Crystal, Symmetry, Case, Functional, Largest spin moment on one atom [μB]
(001)-oriented RbFeS2 surface, No. 15, 9.5 Å film, DFT-PBEsol, 1.997